First-principles data

With rev-vdW-DF2, we obtain for the band of the symmetric In-C stretch of CH3 bonded to In (one mode per cell) at the reacting site after the step O-H* + InMe3 → O-InMe2* + CH4 on alpha-cristobalite SiO2 (101) surface carrying 4.9 × 10¹⁴ single silanols/cm² (lateral cell size 1.6 nm²) (remark: not checked against measurements; the product may have lower forms) an out-of-plane IR intensity per cell of 3.9 km/mol.

Calculations on the band of the umbrella of CH3 bonded to Al (2 modes per cell) at the reacting site after the step Si-H* + AlMe3 → Si-AlMe2* + CH4 on H/Si(100)-(2×1) at 1 ML coverage (one H on each dimerized Si) (lateral cell size 1.2 nm²) with rev-vdW-DF2 (remark: not checked against measurements; the product may have lower forms) yield an out-of-plane IR intensity per cell of 4.7 km/mol.

Calculations on the band of the N-H stretch of weakly hydrogen-bonded NH bonded to two Si (3 modes per cell) at the reacting site before the step N-H* + Hf(OMe)4 → N-Hf(OMe)3* + MeOH on β-Si3N4(0001) with surface densities of 6.0 nm⁻² for NH2 and 6.0 nm⁻² for NH (lateral cell size 1.5 nm²) with r2SCAN+rVV10 (remark: not checked against measurements) yield an out-of-plane IR intensity per cell of 34 km/mol.

With DFT-PBEsol, we obtain for the band of the Mo-O stretch of O bonded to Hf and Mo (the higher in wavenumber of 2 such; one mode per cell) at the reacting site after the step MoO2Cl2 → MoO2Cl* + Cl* on m-HfO2(-111) surface without adsorbates (lateral cell size 1.3 nm²) (remark: not checked against measurements; the product may have lower forms) an out-of-plane IR intensity per cell of 8.4 km/mol.

With r2SCAN+rVV10, we obtain for the band of the antisymmetric deformation of CH3 bonded to O (6 modes per cell) at the reacting site after the step O-H* + Hf(OMe)4 → O-Hf(OMe)3* + MeOH on (0001)-oriented α-Al2O3 with a hydroxylated surface (15.3 bridging OH sites/nm²) (lateral cell size 1.4 nm²) (remark: not checked against measurements; the product may have lower forms) an out-of-plane IR intensity per cell of 5.3 km/mol.

With r2SCAN+rVV10, we obtain for the band of the torsion of SiH bonded to Ge (mixed with the bend of H bonded to Ge and Si; one mode per cell) at the reacting site after the step SiH3* → SiH* + H2(g) (at two bonded surface atoms (Ge-SiH3 and Ge-H)) on otherwise H-covered Ge(110) (1.4 nm² cell) (remark: not checked against measurements; this method's intensities are noisy on Si and Ge, and weak ones by twofold or more; the product may have lower forms) an out-of-plane IR intensity per cell of 0.3 km/mol.

With r2SCAN+rVV10, we obtain for the band of the bend of NH bonded to three Al (12 modes per cell) on AlN(10-10), with one NH2 on each top Al and one H on each top N (0.9 nm² cell) (remark: not checked against measurements) an out-of-plane IR intensity per cell of 7.4 km/mol.

With DFT-PBEsol, we obtain for the band of the rock of OH2 bonded to Ga (3 modes per cell) on GaN(0001), with OH on three in four of the top Ga atoms and H2O on the rest (1.0 nm² cell) (remark: not checked against measurements; the slab has an unscreened polarization field; rough, from few k-points) an IR intensity per cell summed over both in-plane directions of 840 km/mol.